Relaxed structures from a DFT study of F on O's site next to Y on Hf's site in HfO2 (P21/c); on the O site with 3 Hf at a mean 2.08 Å

They can include metastable forms, forms that only their symmetry keeps from distorting, and reference structures, such as a clean host or a free molecule. Many lattices were held, and may come from another functional. Learned potentials proposed many of the starting structures, and made any amorphous part.

A supercell with the defect (1 F, 47 Hf, 95 O and 1 Y atoms, charge -1, net moment 1 μB), relaxed in HSE06:
144
Lattice="-4.2489 10.3633 -5.2169 4.2489 10.3633 5.2169 11.0918 -5.1816 -5.2374" pbc="T T T"
Y 7.703 5.312 -8.917
O 6.094 6.559 -7.895
O 6.575 3.777 -7.704
O 6.653 9.035 -7.727
O 8.474 0.868 -7.042
O 3.341 6.038 -7.029
O 8.53 6.101 -6.976
O 8.473 11.249 -7.033
Hf 5.071 4.972 -6.752
Hf 5.089 10.134 -6.759
Hf 7.294 2.367 -6.31
Hf 7.301 7.546 -6.303
Hf 2.19 7.558 -6.315
O 9.024 -1.711 -6.037
O 3.897 3.467 -6.017
O 9.018 3.461 -6.05
O -1.21 8.646 -6.023
O 3.915 8.628 -6.034
O 9.001 8.67 -5.988
O 10.891 -3.872 -5.407
O 10.849 1.256 -5.355
O 5.735 1.255 -5.341
O 0.635 6.434 -5.348
O 5.734 6.425 -5.317
O 10.862 6.442 -5.33
O 0.625 11.62 -5.336
O 5.735 11.603 -5.344
O 10.841 11.59 -5.341
O 6.217 3.923 -5.118
O 1.11 9.106 -5.115
O 6.211 9.102 -5.109
O 8.045 1.719 -4.426
O 2.934 6.906 -4.423
O 8.03 6.917 -4.396
O 2.943 12.066 -4.437
O 8.029 12.074 -4.433
F -2.119 12.187 -4.411
Hf 9.763 2.809 -4.159
Hf 9.734 13.147 -4.162
Hf 4.64 13.169 -4.153
Hf -0.308 13.331 -4.164
Hf 9.775 -2.384 -4.146
Hf 4.65 2.814 -4.14
Hf -0.443 7.983 -4.138
Hf 4.653 7.988 -4.139
Hf 9.757 7.988 -4.14
Hf 6.876 0.205 -3.705
Hf 11.995 0.209 -3.696
Hf 1.772 5.405 -3.706
Hf 6.866 5.391 -3.7
Hf 11.984 5.4 -3.709
Hf 1.752 10.585 -3.692
Hf 6.863 10.572 -3.7
Hf 11.98 10.577 -3.72
Hf 6.867 15.758 -3.708
O 8.596 -0.883 -3.436
O 3.469 4.306 -3.404
O 8.596 4.319 -3.439
O -1.501 9.504 -3.4
O 3.485 9.496 -3.422
O 8.585 9.494 -3.408
O 3.477 14.668 -3.429
O 8.583 14.678 -3.431
O 5.306 1.328 -2.737
O 10.413 1.337 -2.742
O 0.197 6.511 -2.728
O 5.308 6.519 -2.723
O 10.422 6.512 -2.73
O 0.22 11.742 -2.716
O 5.309 11.699 -2.735
O 10.414 11.667 -2.744
O 5.301 16.883 -2.74
O 5.782 -1.336 -2.505
O 5.786 3.842 -2.533
O 10.895 3.848 -2.521
O 0.671 3.856 -2.514
O 0.741 9.026 -2.481
O 5.788 9.03 -2.503
O 10.9 9.021 -2.51
O 0.713 14.243 -2.472
O 5.787 14.21 -2.508
O 7.624 0.837 -1.833
O 2.484 0.878 -1.766
O 7.613 6.034 -1.806
O 2.507 6.055 -1.814
O 12.736 6.064 -1.832
O 2.518 11.243 -1.814
O 7.614 11.238 -1.812
O 2.5 16.42 -1.817
Hf 4.207 15.333 -1.555
Hf 4.217 -0.21 -1.52
Hf -0.907 4.979 -1.525
Hf 4.234 4.976 -1.508
Hf 9.331 4.96 -1.541
Hf 4.221 10.15 -1.536
Hf 9.333 10.149 -1.539
Hf -0.88 10.158 -1.526
Hf -0.916 15.321 -1.516
Hf 1.301 2.429 -1.162
Hf 6.451 2.357 -1.116
Hf 11.529 2.376 -1.104
Hf 1.337 7.555 -1.083
Hf 6.448 7.554 -1.092
Hf 11.556 7.556 -1.095
Hf 1.323 12.733 -1.086
Hf 6.437 12.744 -1.093
Hf 1.316 17.915 -1.09
O 8.208 3.411 -0.853
O 3.063 3.459 -0.798
O 13.214 3.483 -0.822
O 3.05 8.649 -0.799
O 8.163 8.644 -0.812
O 3.045 13.827 -0.813
O 9.987 6.438 -0.126
O 4.879 6.484 -0.128
O 4.875 11.627 -0.13
O 5.549 3.901 0.024
O 0.163 19.384 0.032
O 0.265 3.921 0.103
O 10.465 3.928 0.102
O 0.24 9.106 0.116
O 5.36 9.127 0.103
O 10.469 9.104 0.1
O 0.241 14.276 0.12
O 5.353 14.293 0.103
O 2.079 6.893 0.802
O 7.171 6.925 0.797
O 12.305 6.894 0.781
O 2.081 12.075 0.795
O 7.175 12.091 0.807
O 2.059 17.277 0.806
Hf 3.794 7.99 1.077
Hf 8.886 7.989 1.074
Hf 3.78 13.177 1.055
Hf 5.965 5.396 1.508
Hf 6.008 10.579 1.517
O 2.612 9.492 1.812
O 7.729 9.512 1.805
O 2.615 14.679 1.802
O 2.545 4.254 1.878
O 4.413 6.534 2.509
O 4.452 11.716 2.467
O 4.931 9.042 2.701
Hf 3.35 10.137 3.688
